orthorhombic Ag3 Al4 Cu1 (Pmmm, no. 47) was studied in EAM (force field), where its bulk modulus B equals 114 GPa.
Within DFT-PBEsol, tetragonal Ag1 Sc1 Se4 Si1 (I-4, no. 82) is found to have a volume of 25 Å³ per atom.
B2 CoFe (Pm-3m) was studied in DFT (LDA), where its magnetic moment per atom equals 2.2 μ_B/atom. In experiments on it, the saturation moment per atom is 2.42 μB (ordered alloy).
Within DFT (r2SCAN), monoclinic Cr1 Pd2 (P2<sub>1</sub>/m, no. 11) (+2.4% isotropic strain within the (001) plane) is found to have a DOS near E<sub>F</sub> (about ±0.4 eV) of 0.970 states/eV per atom and a largest atomic spin magnetic moment of 3.434 μB.
Within DFT (r2SCAN), tetragonal Br1 Gd1 S1 (P4/nmm, no. 129) is found to have a volume of 24 Å³ per atom.
wurtzite-stannite Cu<sub>2</sub>HgGeS<sub>4</sub> (P = 8 GPa) was studied in DFT (LDA), where its calculated E<sub>g</sub> (direct) equals 0.612 eV. Experiment gives Cu2HgGeS4 (high-temperature orthorhombic, Pmn21) at ambient pressure a band gap of 1.6 eV.
Sn3CdS2Se2 (R-3m) was studied in MACE-MPA-0 (machine-learned potential), where its lowest ω<sub>opt</sub>(Γ) (< 0 if imaginary) equals 43.79 cm⁻¹.
Al3PAs2 (I-4m2) was studied in SevenNet-0+D3(BJ) (machine-learned potential), where its volume equals 22 Å³ per atom.
Within HSE06+D3, monoclinic CH<sub>7</sub>P<sub>7</sub>O<sub>4</sub> (Pc, no. 7) is found to have a calculated bandgap of 1.9 eV.
rhombohedral Co1 Cu5 Pt1 (R3m, no. 160) was studied in DFT-PBEsol, where its volume equals 12 Å³ per atom.
triclinic C<sub>7</sub>H<sub>7</sub>N<sub>5</sub>O<sub>2</sub>S (P-1, no. 2) (P = 6 GPa) was studied in PBEsol+D3(BJ), where its calculated bandgap equals 3.3 eV.
trigonal Al2 C2 Cr1 Hf3 (P3m1, no. 156) was studied in DFT-PBEsol, where its formation enthalpy equals -0.5 eV per atom.
Within PET-OMat-S (machine-learned potential), tetragonal Au1 Li1 Mn1 (I4mm, no. 107) is found to have an isotropic shear modulus μ (Hill approximation) of 24.02 GPa, a VRH Young's modulus of 64.55 GPa, an elastic stiffness constant C<sub>11</sub> of 76.15 GPa, an elastic stiffness constant C<sub>12</sub> of 70.39 GPa, an elastic stiffness constant C<sub>13</sub> of 51.72 GPa and an elastic stiffness constant C<sub>33</sub> of 123.7 GPa.
cubic Ca6 Cr2 O1 (Fm-3m, no. 225) was studied in PET-OMat-S (machine-learned potential) (remark: not the ground state), where its isotropic shear modulus μ (Hill approximation) equals 13.78 GPa, its VRH Young's modulus equals 35.59 GPa, its elastic stiffness constant C<sub>11</sub> equals 37.30 GPa, its elastic stiffness constant C<sub>12</sub> equals 24.06 GPa, its elastic stiffness constant C<sub>44</sub> equals 22.39 GPa and its VRH Poisson's ratio equals 0.292.
tetragonal Co8 Nb1 Ru4 Ta1 W2 (I4mm, no. 107) was studied in DFT-PBEsol, where its formation enthalpy equals -0.1 eV per atom.
tetragonal Cr2 Si2 Y1 (I4/mmm, no. 139) was studied in mBEEF (remark: doubtful: it includes the strain energy of another functional's geometry), where its formation enthalpy equals -0.5 eV per atom.
rhombohedral C4 Pb5 Si1 (R3m, no. 160) was studied in r2SCAN+rVV10, where its formation enthalpy equals 0.8 eV per atom.
monoclinic C<sub>22</sub>H<sub>17</sub>N (C2, no. 5) (P = 2 GPa) was studied in HSE06+D3, where its calculated E<sub>g</sub> (direct) equals 3.655 eV.
tetragonal Ni2 Pd2 Pt3 (I4mm, no. 107) was studied in hybrid DFT (HSE06), where its calculated bandgap equals 0.0 eV.
Within PET-OMat-S (machine-learned potential), Zr3B4 (Immm) is found to have a bulk modulus B of 184 GPa.
MnCu3 (Pm-3m) was studied in DFT (r2SCAN) (remark: not the ground state), where its elastic-constant Debye temperature T<sub>D</sub> equals 341.3 K.
Sr5CaCd4 (P4/mmm) (-2% biaxial strain in the (001) plane) was studied in SevenNet-0 (machine-learned potential), where its volume equals 37 Å³ per atom.
tetragonal Pd5 Se1 Y1 (P4/mmm, no. 123) ([001] axis strained by +3%, remaining dimensions unchanged) was studied in DFT (r2SCAN), where its spectral reflectance at 589 nm equals 51.59 %, its optical constant n at 589 nm equals 2.967, its k at 589 nm equals 2.963, its optical constant n at 193 nm equals 1.231 and its k at 193 nm equals 1.759.
orthorhombic F1 O2 Pt1 (C222<sub>1</sub>, no. 20) was studied in DFT (r2SCAN), where its volume equals 13 Å³ per atom.